DFT results

We ran rev-vdW-DF2//r2SCAN+rVV10 on the reaction OH* + AcOH → OAc* + H2O (AcOH = acetic acid) on amorphous Ta2O5 surface with an OH density of 4.7 nm⁻² (1.27 nm² cell) (remark: not checked against measurements; one patch of a glass that a learned potential made; the slab has a lower form) and found that its E(adsorbed products) − E(separated reactants) is -1.16 eV, its ΔEr for non-interacting reactants going to non-interacting products is 0.02 eV, its reaction energy from the separated reactants to the separated products, with the surface annealed is -0.27 eV and its desorption energy of the gaseous by-product is 1.18 eV.
We ran ωB97M-V//r2SCAN+rVV10 on the reaction N-[C2H6ClSi]* + HfCl4 → N-HfCl3* + [C2H6ClSi]Cl at a full inhibitor layer of dichlorodimethylsilane (bound by SiMe2Cl2 + H* → SiC2H6Cl* + HCl; 2.6 per nm²) on amorphous Si3N4 surface with 4.3 NH2 nm⁻² and 4.3 NH nm⁻² (1.16 nm² cell) (remark: not checked against measurements; its edge-sharing tetrahedra may be unusually reactive; one patch of a glass that a learned potential made; the slab has a lower form) and found that its E(adsorbed products) − E(separated reactants) is 0.27 eV and its ΔEr for non-interacting reactants going to non-interacting products is 0.67 eV.